{"formula": "magnesium monoxide", "sg": "No. 225", "case": "In_Mg, charge +1, no free-carrier scattering, 1e20 defects/cm³", "xc": "PBEsol (partly with r²SCAN force constants) + T-matrix and Boltzmann transport", "remark": "the same calculation in r2SCAN missed its lab check on dopants that give free carriers; the defect's scattering is probably a little low", "reduction of the lattice thermal conductivity at 300 K [%]": 25, "added thermal resistivity at 300 K [m K/kW]": 6.2}
{"formula": "zirconium(III) nitride", "sg": "No. 225", "case": "γ-line for a rigid shift of 1/2[1-10] on the (110) plane, under 2% tensile biaxial strain in the plane", "xc": "RPBE on r²SCAN geometries", "remark": "not checked against measurements", "unstable stacking fault energy (relaxed only along the normal) [mJ/m²]": 1119}
{"formula": "isolated neutral Cl–Sr diatomic system", "case": "lowest electronic state found, spin-unrestricted", "xc": "scalar-relativistic r²SCAN", "expectation value of S² (0.5 Å apart)": 0.75, "expectation value of S² (0.6 Å apart)": 0.75, "expectation value of S² (0.7 Å apart)": 0.75, "expectation value of S² (0.8 Å apart)": 0.75, "expectation value of S² (0.9 Å apart)": 0.75, "expectation value of S² (1 Å apart)": 3.75}
{"formula": "amorphous-phase Al3O3N", "case": "reaction Al-O + H2O → Al-OH + H-O of one molecule with one Al-O bond, at one 1.79 Å bond picked as typical, with the attacked Al bonded to 2 O and 2 N, and the leaving O to 3 Al at angles of 89° and 131° to the bond, in the product", "xc": "r²SCAN+rVV10", "remark": "a learned potential made the glass; other bonds change too; the attacked bond doesn't fully break", "distance from the attacked Al to the leaving O [Å]": 2.05, "distance from the attacked Al to the molecule's O [Å]": 1.92, "distance from the molecule's O to the transferred H [Å]": 2.61, "distance from the leaving O to the transferred H [Å]": 0.98}
{"formula": "Nb", "sg": "Im-3m", "case": "C trapped at a vacancy, C next to 6 Nb", "xc": "PBEsol on rescaled r²SCAN geometries", "remark": "not checked against measurements", "binding energy of interstitial C to the vacancy (positive if they attract, without zero-point energy) [eV]": 0.41, "binding energy of interstitial C to the vacancy (positive if they attract, with zero-point energy from r2SCAN) [eV]": 0.41}
{"formula": "4H-carborundum", "case": "Pt_Si, 4H polytype, hexagonal (h) Si site, charge +2", "xc": "r²SCAN", "distance from Pt to C (the 3 nearest C) [Å]": 2.00, "stretching force constant between Pt and C (the 3 nearest C) [eV/Å²]": 9.2, "distance from Pt to C (the 4th nearest C) [Å]": 2.03, "stretching force constant between Pt and C (the 4th nearest C) [eV/Å²]": 8.6}
{"formula": "the gas-phase oxidative addition Rh(CH2CHCH2)(CO) + CH3CH2I → Rh(CH2CHCH2)(C2H5)I(CO)", "xc": "transition-state theory with Eckart tunneling on PW6B95-D3(BJ)//ωB97X-D3(BJ)", "remark": "the same calculation in ωB97M-V missed its lab check on rates; overstated, as the saddle lies below the reactants; may be far slower at low pressure; backside and radical paths weren't searched", "log10 of the rate constant in cm³ molecule⁻¹ s⁻¹ (100 °C, high-pressure limit)": -11.8, "log10 of the rate constant in cm³ molecule⁻¹ s⁻¹ (200 °C, high-pressure limit)": -12.6, "log10 of the rate constant in cm³ molecule⁻¹ s⁻¹ (300 °C, high-pressure limit)": -13.1, "log10 of the rate constant in cm³ molecule⁻¹ s⁻¹ (400 °C, high-pressure limit)": -13.5}
{"formula": "gas-phase reaction Ge(NH2)2(NMe2)2 → Ge(NH2)(NMe2)2 + NH2", "xc": "CCSD(T)//PBE0-D3(BJ)", "remark": "not checked against measurements", "bond dissociation enthalpy at 298 K [kJ/mol]": 367.1}
{"formula": "the reaction SiHCl* → SiCl* + H* on Ni/Si-terminated NiSi(010) (axes b < a < c)", "xc": "harmonic transition-state theory on optB88-vdW//rev-vdW-DF2", "remark": "the same calculation in rev-vdW-DF2 missed its lab check on barriers; the saddle has no imaginary mode on a rigid slab", "log10 of the forward rate constant in s⁻¹ (200 °C)": 10.0, "log10 of the forward rate constant in s⁻¹ (300 °C)": 10.5, "log10 of the forward rate constant in s⁻¹ (400 °C)": 10.9, "log10 of the backward rate constant in s⁻¹ (300 °C, per site at unit coverages)": 7.7}
{"formula": "slab model of the tetragonal Hf0.5Zr0.5O2 (112) surface (P42/nmc, free-standing, 8 cation layers)", "case": "indexed on a 3.6 × 3.6 × 5.2 Å cell, Hf and Zr in alternate planes, with 2 × (O replaced by 2 F) on each face per 37 Å² cell", "xc": "one-shot HSE06 on r²SCAN+rVV10 orbitals and geometries", "remark": "not checked against measurements", "surface energy (mean of both faces, relative to the crystal and free HF and H2O at 0 K) [J/m²]": -0.68, "energy relative to the bulk monoclinic (P21/c) phase and free HF and H2O at 0 K [meV per cation]": -69.0, "energy of the crystal that it was cut from relative to the bulk monoclinic (P21/c) phase [meV per cation]": 125.9}
{"formula": "β-Ga2O3", "sg": "C2/m", "case": "interstitial H next to interstitial O, charge -1, atom: Ga with 5 O at 1.88 to 1.94 Å, 1.9 Å from the defect", "xc": "r²SCAN ΔSCF", "remark": "such values missed their lab check, which had only other elements", "core-level Ga 2p binding-energy shift (relative to the same site in the perfect crystal) [eV]": -0.82, "core-level Ga 2p binding-energy shift (relative to the mean over Ga's sites in the perfect crystal) [eV]": -0.78, "initial-state part of the Ga 2p shift (relative to the same site in the perfect crystal) [eV]": -0.86, "final-state (screening) part of the Ga 2p shift (relative to the same site in the perfect crystal) [eV]": 0.04}
{"formula": "the reaction C6H6* → CHCHCHCHCHCH* on Al-terminated γ-TiAl(110)", "xc": "optB88-vdW//rev-vdW-DF2", "remark": "not checked against measurements", "reaction energy (each species adsorbed separately) [eV]": 0.57}